crystal, symmetry, case, functional, remark, result
H/Si(110) (H-capped everywhere but the reacting site), -, "band of the Si-H stretch of SiH bonded to three Si (2 modes per cell) beside the reacting site before the step SiHCl3(g) → SiHCl2* + Cl* (at two bonded surface atoms (bare Ge and bare Ge)), 1.3 nm² supercell", PBEsol, -, mean internuclear distance r of the bonds taking part in the stretch 1.508 Å
4H-SiC, P63mc, "Be on Si's site next to F on C's site, 4H polytype, charge 0, spin 1/2, on the hexagonal site of Si and the quasi-cubic site of C, about C1 symmetry, nucleus: Si with 4 C at 1.88 to 1.89 Å, 2.91 Å from the atom with the most spin", PBEsol on HSE06 geometries, this charge is never the stable one; the isotropic part lacks core polarization, isotropic ²⁹Si hyperfine parameter A_iso -31.6 MHz; ²⁹Si anisotropic HFCC A_aniso (A∥ = A_iso + 2A_aniso) -1.66 MHz
transition state of the gas-phase abstraction Cu(Me-amd) + Cl → Cu(CH3NC(CH2)NCH3) + HCl, -, "doublet path; Me-amd: N,N'-dimethylacetamidinate", ωB97X-D3(BJ), -, breaking C–H bond length 1.34 Å; breaking-bond C-H MBO 0.47; Cl···H separation in the nascent bond 1.49 Å; Mayer bond order (MBO) of the Cl–H bond being formed 0.57
regular silicon–oxygen bond near the interface of monoclinic HfO2(001) on amorphous SiO2, -, "0.6 Å into the amorphous SiO2 from interface 1, total charge 0, reaction: Si-O + NH3 → Si-NH2 + H-O", r2SCAN, one path at one site in one model; the bonds that change differ from those named; not checked against measurements, EIS relative to neutral site + NH3(g) -0.21 eV; energy change from the isolated neutral site and gaseous NH3 to the final state 0.12 eV
"free-standing Hf0.5Zr0.5O2 slab (parent phase: polar orthorhombic Pca21, orientation: (111), cation layers: 6)", -, "polar axis c, Hf and Zr in alternate planes, with 1 × (OH⁻ added on the positive face and H⁺ added on the negative face), doped with 1 Si for Hf per 45 Å² cell, dopants in the outermost cation layer at the polarization's negative face", LDA on r²SCAN+rVV10 geometries, not checked against measurements; includes a lasting rearrangement of the host; sensitive to the arrangement of H, ΔE_vac(doped) − ΔE_vac(undoped) with ΔE_vac taken as positive minus negative polar face -0.88 eV
"Mo(110), with half a layer of O in threefold hollows (2×1)", -, "band of the symmetric Mo-N stretch of NH bonded to two Mo and N (mixed with the skeletal bend at NH bonded to two Mo and N; one mode per cell) at the reacting site after the step N2H4 → NHNH2* + H* (N2H4 dissociates at a bond to H), 1.1 nm² cell", r²SCAN+rVV10, the product may have lower forms, mean internuclear distance r of the bonds taking part in the stretch 2.144 Å; Cartesian spring constant between the bonded atoms along the internuclear axis 8.7 eV/Å²; band composition (share of the assigned motion) 55 %
gaseous As(SiH3), -, name: (silyl)arsenic, binary-encounter-Bethe (BEB) theory on G0W0 levels//ωB97X-D3(BJ), this method missed its lab check, maximum total electron-impact ionization cross section 9.25 Å²
HfZrO4, Pc, "F on O's site next to Y on Zr's site, polar orthorhombic phase, Hf and Zr in alternate (001) planes, charge +1, spin 1/2, on the O site with 1 Hf and 2 Zr at a mean 2.11 Å, about C1 symmetry, nucleus: Y with 1 F at 2.20 Å and 6 O at 2.20 to 2.37 Å, part of the defect, 2.37 Å from the atom with the most spin", DD-PBE0 on HSE06 geometries, "a lower, rearranged state exists", local spin population from Voronoi analysis -0.002 electrons
reactant complex of the gas-phase ligand exchange Cu(acac)2 + BCl3 → Cu(acac)Cl + BCl2OC(CH3)(CHC(CH3)(O)), -, doublet; acac: acetylacetonate, PBE0-D3(BJ)//ωB97X-D3(BJ), not checked against measurements, ΔH_298 with respect to the isolated reactants -66.2 kJ/mol
amorphous In-Zn oxide (In:Zn = 1:1), -, "O atom (bonded to 3 In and 1 Zn at 1.95 to 2.18 Å), defect-free, quenched sample 7", r²SCAN with semicore states, "such values missed their lab check; a learned potential made the glass; the sign means little, as η is near 1", ¹⁷O quadrupole coupling constant (C_Q) -1.59 MHz
amorphous SnO2, -, "one Ar atom, at one cell's lowest site, centred 1.93 Å from the nearest atom of the undisturbed glass, closest contact Ar to O 2.56 Å", r²SCAN on r²SCAN+rVV10 geometries, not checked against measurements; a learned potential made the glass, "binding energy of the dissolved species in the host (free gas as zero, negative if bound) 2.49 eV"
"a 2-atom Sb cluster on TiN(111), with a full layer of F in the places of the next N", -, lowest flat-lying form, r²SCAN+rVV10, an idealized termination, minimum Sb-Sb interatomic distance in the cluster 2.48 Å; closest contact with a surface F atom 3.47 Å; net Bader charge of the cluster 0.06 e; net spin magnetization of the cluster by Hirshfeld partitioning 0.0 Bohr magnetons; adhesion energy relative to the free cluster frozen in its supported geometry (positive = bound) 0.28 eV